At the transition-state theory on ωB97M-V//PBE0-D3(BJ) with Lindemann falloff level, the gas-phase reaction HiPr-amd → CH3CH(CH3)NHC(CH3)NH + CH3CHCH2 (HiPr-amd: N,N'-diisopropylacetamidine) (remark: this method missed its lab check on main-group rates) shows a log10 of the rate constant in s⁻¹ (300 °C, in 100 Pa of N2) of -12.0.

According to HSE06+D3(BJ)//r2SCAN+rVV10, Sn_6 on α-Al2O3(0001) with 15.3 μ-OH per nm² (hydroxylated surface) (adsorbed without reacting with the surface) (remark: the same calculation in r2SCAN+rVV10 missed its lab check; the program warned about an electronic state; the flat form isn't level) has an energy of the heaped or upright form less the flat-lying form of -0.77 eV.

At the r2SCAN-D4//ωB97X-D3(BJ) level, the gas-phase dissociative ionization e⁻ + GeO → Ge + O⁺ + 2 e⁻ (remark: not checked against measurements; an atom's spin-orbit lowering may be too small) shows a thermochemical threshold energy at 0 K of 20.44 eV.

According to harmonic transition-state theory on r2SCAN+rVV10//rev-vdW-DF2, CH3C(C)(CH2)NH2(ads) → CH3C(CH2)NH2(ads) + C(ads) on Co(0001) (remark: the same calculation in rev-vdW-DF2 missed its lab check on barriers) has a log10 of the forward rate constant in s⁻¹ (200 °C) of 5.2, a log10 of the forward rate constant in s⁻¹ (300 °C) of 6.5, a log10 of the forward rate constant in s⁻¹ (400 °C) of 7.4 and a log10 of the backward rate constant in s⁻¹ (300 °C, per site at unit coverages) of 8.0.

At the r2SCAN+rVV10//rev-vdW-DF2 level, the cleavage of chain-like *C6 into *CCCC and *C2 on the (0001) facet of Ru (chain-C6: a chain of bare carbon atoms) (remark: the same calculation in rev-vdW-DF2 missed its lab check) shows an activation barrier from the adsorbed reactant of 1.38 eV.

At the rev-vdW-DF2 level, the transition state for H diffusion into Pt(111) (2.1 × 10¹⁴ H atoms/cm², between the preferred adsorption site and the preferred site up to 2.15 Å below the surface) shows a height of H above the clean surface's top atoms of -1.01 Å, a distance from H to the nearest Pt of 1.69 Å and a Bader charge of H of 0.07 e.

According to optB88-vdW//rev-vdW-DF2, (CH3)3CNH2* on Mo(110) (remark: the same calculation in rev-vdW-DF2 missed its lab check) has an adsorption energy (negative if bound) of -1.40 eV and a formation energy (against CH4(g), NH3(g) and H2(g)) of 1.20 eV.

At the r2SCAN-D4//ωB97X-D3(BJ) level, the gas-phase dissociative electron attachment e⁻ + Ru(EtCp)Me(CO) → Ru(EtCp)Me⁻ + CO (remark: not checked against measurements; a ground state's spin is unsure) shows a thermochemical threshold energy at 0 K of 1.91 eV.

According to RPBE + transition-state theory with r2SCAN vibrations, ruthenium monosilicide (RuSi) (Pm-3m) (stoichiometric composition) (remark: the same calculation in r2SCAN missed its lab check on diffusion in compounds; a lower path may exist) has a Arrhenius activation energy at 300 °C of the net-transport (not tracer) diffusivity of whole formula units of 3.72 eV, a log10 of the net-transport (not tracer) diffusivity of whole formula units in cm²/s at 100 °C of -48.9, a log10 of the net-transport (not tracer) diffusivity of whole formula units in cm²/s at 300 °C of -31.4 and a log10 of the net-transport (not tracer) diffusivity of whole formula units in cm²/s at 400 °C of -26.6.

At the r2SCAN+rVV10 level, H2S adsorbed on Si(111), with one CH3 on each top Si atom (coverage 0.87 per nm², intact) (remark: not checked against measurements) shows an adsorption energy (negative if bound) of -0.14 eV.

At the ωB97M-V//ωB97X-D3(BJ) level, gas-phase negative ion formation via e⁻ + AsH2Cl → AsH2 + Cl⁻ (remark: not checked against measurements) shows a thermochemical threshold energy at 0 K of -0.45 eV.

At the r2SCAN + one-dimensional multiphonon theory with HSE06 coupling level, the Fe interstitial (Fe(i)) in beta-silicon nitride (net spin moment: 2 μB for charge -2, 1 μB for charge -3) (remark: the same atoms are lower as another defect; may be a broken-symmetry spin state; the repulsion is overstated; such values missed their lab check badly, and real capture can be far faster) shows a direct multiphonon capture cross-section at 300 K (electron capture at charge -2) of 2.3e-23 cm².

According to hybrid DFT (HSE06), Zr-site Y (Y(Zr)) in polar orthorhombic zirconium dioxide (remark: the host's gap may be too narrow; not checked against measurements) has a transition level above valence band (+1/-1) of 0.85 eV and a transition level below conduction band (+1/-1) of 4.68 eV.

At the transition-state theory on r2SCAN+rVV10 level, the reaction [C10H22Si]H* + RuO4 → [C10H22Si]ORuO2(OH)* at a full inhibitor layer of (dimethylamino)dimethyl(octyl)silane (bound by SiMe2(nOct)(NMe2) + H* → SiC10H23* + C2H7N; 0.7 per nm²) on amorphous SiO2 with a methylated surface, used as a model of SiOCH, having 2.8 Si-CH3 and 1.4 OH per square nanometer (A = 1.45 nm², P = 10 Pa) (remark: not checked against measurements; one patch of a glass that a learned potential made; the slab may have a lower form; with estimated vibrations) shows a Arrhenius activation energy of the reaction from the adsorbed state (250 °C) of 0.86 eV, a log10 of the prefactor of the reaction from the adsorbed state in s⁻¹ (250 °C) of 12.1, a log10 of the rate constant of the reaction from the adsorbed state in s⁻¹ (250 °C) of 3.8, a log10 of the reverse rate constant in s⁻¹ (250 °C) of 0.9 and a log10 of the forward rate per site in s⁻¹, ignoring the reverse reaction (250 °C) of -4.2.

According to rev-vdW-DF2//r2SCAN+rVV10, the reaction Zr* + 4 F* + 2 SiH4(g) → Zr vacancy + ZrH2F2(g) + 2 SiH3F(g) at a top Zr atom (originally bonded to 6 F) on β-ZrF4(100) surface (lateral cell area of 1.54 nm²) (remark: r2SCAN+rVV10 missed its lab check on which materials etch) has an overall reaction energy per atom removed of 4.91 eV.

According to DFT (r2SCAN), vacancy-compensated K-doped Pca2₁ ZrO2, K on 6.25% of cation sites and vacancies on 4.69% of O sites (fully relaxed, one Zr30K2O61 special quasirandom structure (SQS), single-domain, x_1 along the long axis and x_3 along P, with P referenced to fluorite) (remark: not checked against measurements; a more distorted form of the stress-free polar phase is lower) has a piezoelectric constant d33 of -1.0 pm/V, a piezoelectric constant d31 of -2.4 pm/V, a piezoelectric constant d32 of -4.7 pm/V, a piezoelectric constant d15 of -3.6 pm/V, a piezoelectric constant d24 of 6.7 pm/V and a piezoelectric constant d33,f of a clamped film (along c) of -3.36 pm/V.

At the r2SCAN+rVV10 level, the reaction Hf* + 4 F* + HCOOH(g) → HfF3(HCOO)(g) + HF(g) at the added Hf atom (originally bonded to 6 F) on (100) surface of HfF4 with one extra HfF4 unit (lateral cell area of 1.52 nm²) (remark: this method missed its lab check on which materials etch) shows an overall reaction energy per atom removed of 2.30 eV.

At the ωB97M-V//ωB97X-D3(BJ) level, gaseous WCl5(NEtMe) (name: pentachloro(ethylmethylamido)tungsten) (remark: not checked against measurements) shows a vertical ionization energy of 9.59 eV.

At the r2SCAN+rVV10 on rev-vdW-DF2 geometries level, an ordered monolayer of the phosphonic acid C11H25O3P (R-PO(OH)2 → RPO3H* + H*, R = undecyl, H* on a surface anion) on bare anatase TiO2(101) (2.58 molecules per nm², 1 per cell) (remark: not checked against measurements) shows a reaction energy per molecule (from the uncoated surface and the gas, negative if favourable) of -3.33 eV.

At the DFT (r2SCAN) level, an extra Li atom in amorphous SiO2 with one OH group to six Si (charge +1, Fermi level at mid-gap, mean over cells' lowest sites) (remark: not checked against measurements; the glass is a bond-switching model) shows a solution energy (against bulk Li) of -2.18 eV and a solution energy (against a free Li atom) of -3.76 eV.

According to r2SCAN-D4/SMD//B3LYP-D4, the aqueous cleavage of the Zr-N bond of Zr(OH)3-NH2 (a cluster model of the oxidised surface of a nitride of Zr) by F⁻ (3 further explicit waters, etchant at 1 mol/L, a path on which the metal first binds the new group) (remark: this method missed its lab check; the change with temperature is unreliable; the metal has fewer neighbors than in many solids, so may react far more easily than its film; the metal may hold too few waters; ωB97M-V's barriers on metals are below measured ones) has a log10 of the Eyring rate per bond in s⁻¹ (80 °C, 1 mol/L of etchant) of 7.6.

At the rev-vdW-DF2 level, the RuCl2(CO)3* + AlCl2* → RuCl(CO)3* + AlCl3* step on the (100) surface of RuAl with Al termination (remark: this method puts whole depositions too far uphill) shows a reaction energy (each species adsorbed separately) of -1.27 eV.

At the optB88-vdW//rev-vdW-DF2 level, SiH3Cl* dissociation to SiH2Cl* + H* over Ti-precovered (17.6 nm⁻²), Si-terminated C54-TiSi2(111) (simulation cell of 1.36 nm² in the surface plane) (remark: the same calculation in rev-vdW-DF2 missed its lab check on clean surfaces' barriers; the program warned about an electronic state; an adsorbed state may be short-lived; the path may rise further; only an estimate, as no saddle converged; a reactant or product has no intact minimum; further bonds break past the saddle) shows a reverse activation barrier from the separately adsorbed products of 2.98 eV.

According to scalar-relativistic r2SCAN, the isolated neutral Mg–Zn diatomic system (in the lowest electronic state located) has a highest occupied orbital energy (1.1 Å apart) of -4.44 eV, a highest occupied orbital energy (1.2 Å apart) of -4.33 eV, a highest occupied orbital energy (1.3 Å apart) of -4.15 eV, a highest occupied orbital energy (1.4 Å apart) of -3.99 eV, a highest occupied orbital energy (1.5 Å apart) of -3.85 eV and a highest occupied orbital energy (1.6 Å apart) of -3.71 eV.